First-principles data

Cs5InCl6 (space group C2/m)
functional: r2SCAN+rVV10
conduction-band effective mass at 9° from [101̄]: 1.4 mₑ
electron effective mass along the b axis: 2.0 mₑ
conduction-band effective mass at 9° from [101]: 2.9 mₑ

CsRbPbF₆ (space group P312, no. 149)
functional: DFT (r2SCAN)
m_e* in the ab plane: 1.5 mₑ
electron effective mass m_e* along the c direction: 1.5 mₑ

NaHgGaF₆ (space group P3̄1c, no. 163)
functional: DFT (r2SCAN)
m_e* in the ab plane: 0.62 mₑ
electron effective mass m_e* along the c direction: 0.77 mₑ

Sr₆Te₃Se₂S (space group C2/m, no. 12)
functional: r2SCAN+rVV10
m_e* along [101̄]: 0.39 mₑ
electron effective mass perpendicular to that direction: 0.38 mₑ

C₁₃H₁₂S₂ (space group P2₁2₁2, no. 18)
functional: r2SCAN+rVV10
electron effective mass along the b axis: 3.3 mₑ
effective mass of electrons along the crystallographic a axis: 4.1 mₑ
electron effective mass m_e* along the c direction: 8.4 mₑ

MoO(P₂O₇) (space group P2₁/c, no. 14)
functional: DFT (r2SCAN)
effective mass of electrons along the crystallographic a axis: 1.6 mₑ

C₈H₆F₃N₅O₂ (space group P1̄, no. 2)
functional: r2SCAN+rVV10
effective mass of electrons along the crystallographic a axis: 2.1 mₑ

CaSb3O4Br3 (space group I4mm)
functional: r2SCAN+rVV10
m_e* in the ab plane: 0.25 mₑ
electron effective mass m_e* along the c direction: 3.0 mₑ

Nb₃TeI₇ (space group P3m1, no. 156)
functional: r2SCAN+rVV10
m_e* in the ab plane: 2.1 mₑ
electron effective mass m_e* along the c direction: 0.69 mₑ

Li₂UCl₆ (space group P3̄1m, no. 162)
functional: r2SCAN+U
m_e* in the ab plane: 15 mₑ
electron effective mass m_e* along the c direction: 12 mₑ

Ag₂SiP₂ (space group I4̄2d, no. 122)
functional: DFT (r2SCAN)
m_e* in the ab plane: 0.15 mₑ
electron effective mass m_e* along the c direction: 0.64 mₑ

GaAlN₂ (space group I4̄2d, no. 122)
functional: DFT (r2SCAN)
m_e* in the ab plane: 0.27 mₑ
electron effective mass m_e* along the c direction: 0.27 mₑ

Rb₃Sr₂UO₆ (space group C2/m, no. 12)
functional: r2SCAN+U
effective electron mass at 2° to the a direction: 1.8 mₑ
electron effective mass along the b axis: 2.2 mₑ
electron mass 2° off the ab-plane normal: 4.1 mₑ

HfVAt₆ (space group P3̄1m, no. 162)
functional: r2SCAN+rVV10
m_e* in the ab plane: 3.6 mₑ
electron effective mass m_e* along the c direction: 0.82 mₑ

Ag₂AlF₅ (space group Immm, no. 71)
functional: DFT (r2SCAN)
effective mass of electrons along the crystallographic a axis: 0.52 mₑ
electron effective mass along the b axis: 0.53 mₑ
electron effective mass m_e* along the c direction: 0.74 mₑ

CsRbGa₂Cl₈ (space group R3̄, no. 148)
functional: r2SCAN+rVV10
m_e* in the ab plane: 0.56 mₑ
electron effective mass m_e* along the c direction: 0.71 mₑ